1. transformation of Hf(OH)3(OHfF(OH)2) into HfF(OH)2(OOH) and Hf(OH)4 by reaction with H2O2 under aqueous conditions, solutes in molecular (undissociated) form, 1 M in pure water, implicit solvation only: PBE0-D3(BJ)/SMD//B3LYP-D4 (remark: checked against only a few measurements) Δ_rG(25 °C) 7.7 kJ/mol
2. aqueous reaction HF + H11N5Si3 (SMILES N[Si]1(N)N[SiH2]N[SiH2]N1) → SiF(NH2)2(NHSiH2NHSiH2NH2), solutes in molecular (undissociated) form, 1 M in pure water, implicit solvation only: PBE0-D3(BJ)/SMD//B3LYP-D4 (remark: checked against only a few measurements; the continuum hydrates HF too weakly) Δ_rG(25 °C) -67.0 kJ/mol
3. formation of SiF3(ONH2) and SiH3(NHSiH3) from SiF3(N(SiH3)2) and NH2OH in aqueous solution, solutes in molecular (undissociated) form, 1 M in pure water, implicit solvation only: LC-ωPBE-D3(BJ)/SMD//B3LYP-D4 (remark: checked against only a few measurements) Δ_rG(25 °C) -12.8 kJ/mol
4. formation of SiH3(NHCH3) and SiF(NH2)3 from Si(NH2)3(N(CH3)(SiH3)) and HF in aqueous solution, solutes in molecular (undissociated) form, 1 M in pure water, implicit solvation only: PBE0-D3(BJ)/SMD//B3LYP-D4 (remark: checked against only a few measurements; the continuum hydrates HF too weakly) Δ_rG(25 °C) -90.9 kJ/mol
5. aqueous reaction H3PO4 + Ti(NH2)3(NHTi(NH2)3) → Ti(NH2)4 + Ti(NH2)3(OP(O)(OH)2), solutes in molecular (undissociated) form, 1 M in pure water, implicit solvation only: r²SCAN-D4/SMD//B3LYP-D4 (remark: checked against only a few measurements) Δ_rG(25 °C) -115.4 kJ/mol
6. reaction of SiF2(OH)(CH3) with HF in water to give CH4 and SiF3(OH), solutes in molecular (undissociated) form, 1 M in pure water, implicit solvation only: DLPNO-CCSD(T)/CBS//B3LYP-D4 plus ωB97M-V/SMD solvation (remark: checked against only a few measurements; the continuum hydrates HF too weakly) Δ_rG(25 °C) -113.1 kJ/mol
7. reaction of H2O2 with Si(OH)3(NHSiH3) in water to give SiH3(NH2) and Si(OH)3(OOH), solutes in molecular (undissociated) form, 1 M in pure water, implicit solvation only: ωB97M-V/SMD//B3LYP-D4 (remark: checked against only a few measurements) Δ_rG(25 °C) -13.7 kJ/mol, electronic reaction energy ΔE -7.6 kJ/mol
8. reaction of HCl with Ga(OH)2(NH2)(H2O) in water to give NH3 and GaCl(OH)2(H2O), solutes in molecular (undissociated) form, 1 M in pure water, implicit solvation only: r²SCAN-D4/SMD//B3LYP-D4 (remark: checked against only a few measurements) Δ_rG(25 °C) -23.7 kJ/mol
9. aqueous reaction H8F2O5Si5 (SMILES F[Si]1(F)O[SiH2]O[SiH2]O[SiH2]O[SiH2]O1) + H3PO4 → SiF2(OP(O)(OH)2)(OSiH2OSiH2OSiH2OSiH2OH), solutes in molecular (undissociated) form, 1 M in pure water, implicit solvation only: r²SCAN-D4/SMD//B3LYP-D4 (remark: checked against only a few measurements) Δ_rG(25 °C) 36.4 kJ/mol
10. the aqueous reaction H3PO4 + SiH(SiH3)3 → Si(SiH3)3(OP(O)(OH)2) + H2, undissociated molecules at 1 mol/L in pure water, no explicit solvent: DLPNO-CCSD(T)/CBS//B3LYP-D4 plus ωB97M-V/SMD solvation (remark: checked against only a few measurements) Δ_rG(25 °C) -32.8 kJ/mol
11. aqueous reaction Si(OCH3)3(CH2OC(O)(CH2CH2CH3)) + H2O → Si(OH)(OCH3)2(CH2OC(O)(CH2CH2CH3)) + CH3OH, solutes in molecular (undissociated) form, 1 M in pure water, implicit solvation only: LC-ωPBE-D3(BJ)/SMD//B3LYP-D4 (remark: checked against only a few measurements) Δ_rG(25 °C) -13.0 kJ/mol
12. reaction of H2O with SiH(OH)(GeH3)(SiH3) in water to give Si(OH)2(GeH3)(SiH3) and H2, solutes in molecular (undissociated) form, 1 M in pure water, implicit solvation only: ωB97M-V/SMD//B3LYP-D4 (remark: checked against only a few measurements) Δ_rG(25 °C) -75.5 kJ/mol, electronic reaction energy ΔE -62.4 kJ/mol
13. reaction of H2O with Si(GeH3)(SiH3)2(SiH2OH) in water to give SiH2(OH)2 and SiH(GeH3)(SiH3)2, solutes in molecular (undissociated) form, 1 M in pure water, implicit solvation only: r²SCAN-D4/SMD//B3LYP-D4 (remark: checked against only a few measurements) Δ_rG(25 °C) -95.7 kJ/mol
14. the aqueous reaction CH3C(O)OOH + GeF2(GeH3)2 → CH3COOH + GeF2(GeH3)(OGeH3), undissociated molecules at 1 mol/L in pure water, no explicit solvent: ωB97M-V/C-PCM//B3LYP-D4 (remark: checked against only a few measurements) Δ_rG(25 °C) -372.8 kJ/mol
15. aqueous-phase reaction between Si(OH)3(NH2) and H3PO4 giving Si(OH)3(OP(O)(OH)2) and NH3, solutes in molecular (undissociated) form, 1 M in pure water, implicit solvation only: PBE0-D3(BJ)/SMD//B3LYP-D4 (remark: checked against only a few measurements) Δ_rG(25 °C) -35.3 kJ/mol
16. reaction of Si(NH2)4 with H2O in water to give NH3 and Si(OH)(NH2)3, solutes in molecular (undissociated) form, 1 M in pure water, implicit solvation only: DLPNO-CCSD(T)/CBS//B3LYP-D4 plus ωB97M-V/SMD solvation (remark: checked against only a few measurements) Δ_rG(25 °C) -50.5 kJ/mol
17. reaction of H2O2 with SiHF2(OH) in water to give H2O and SiF2(OH)2, solutes in molecular (undissociated) form, 1 M in pure water, implicit solvation only: ωB97M-V/C-PCM//B3LYP-D4 (remark: checked against only a few measurements) Δ_rG(25 °C) -441.3 kJ/mol
18. aqueous reaction CH3C(O)OOH + H16GeSi9 (SMILES [SiH2]1[SiH]2[SiH2][SiH]3[SiH2][SiH]1[SiH2][GeH]([SiH2]2)[SiH2]3) → CH3COOH + H16GeOSi9 (SMILES [O]1[SiH2][SiH]2[SiH2][SiH]3[SiH2][SiH]([SiH2]2)[SiH2][GeH]1[SiH2]3), solutes in molecular (undissociated) form, 1 M in pure water, implicit solvation only: ωB97M-V/C-PCM//B3LYP-D4 (remark: checked against only a few measurements) Δ_rG(25 °C) -394.5 kJ/mol
19. reaction of HF with Ge(OH)(GeH3)3 in water to give H2O and GeF(GeH3)3, solutes in molecular (undissociated) form, 1 M in pure water, implicit solvation only: ωB97M-V/SMD//B3LYP-D4 (remark: checked against only a few measurements; the continuum hydrates HF too weakly) Δ_rG(25 °C) -33.4 kJ/mol, electronic reaction energy ΔE -41.8 kJ/mol
20. reaction of H2O with Si(OH)(SiH3)2(SnH3) in water to give Si(OH)2(SiH3)(SnH3) and SiH4, solutes in molecular (undissociated) form, 1 M in pure water, implicit solvation only: DLPNO-CCSD(T)/CBS//B3LYP-D4 plus ωB97M-V/SMD solvation (remark: checked against only a few measurements) Δ_rG(25 °C) -90.7 kJ/mol
21. reaction between NH2OH and Al(OH)2(NHAl(OH)2(H2O))(H2O) in water yielding Al(OH)2(ONH2)(H2O) and Al(OH)2(NH2)(H2O), solutes in molecular (undissociated) form, 1 M in pure water, implicit solvation only: LC-ωPBE-D3(BJ)/SMD//B3LYP-D4 (remark: checked against only a few measurements) Δ_rG(25 °C) -57.4 kJ/mol
22. the aqueous reaction H3PO4 + Al(OH)2(NHAl(OH)2(H2O))(H2O) → P(O)(OH)2(OAl(OH)2(H2O)) + Al(OH)2(NH2)(H2O), undissociated molecules at 1 mol/L in pure water, no explicit solvent: ωB97M-V/C-PCM//B3LYP-D4 (remark: checked against only a few measurements) Δ_rG(25 °C) -72.9 kJ/mol
23. reaction of H2O with SiH2(OSiH3)2 in water to give SiH2(OH)(OSiH3) and SiH3(OH), solutes in molecular (undissociated) form, 1 M in pure water, implicit solvation only: r²SCAN-D4/SMD//B3LYP-D4 (remark: checked against only a few measurements) Δ_rG(25 °C) 2.9 kJ/mol
24. aqueous reaction Si(CH3)3(OSi(OH)3) + H3PO4 → Si(CH3)3(OP(O)(OH)2) + Si(OH)4, solutes in molecular (undissociated) form, 1 M in pure water, implicit solvation only: ωB97M-V/SMD//B3LYP-D4 (remark: checked against only a few measurements) Δ_rG(25 °C) -4.2 kJ/mol, electronic reaction energy ΔE -4.3 kJ/mol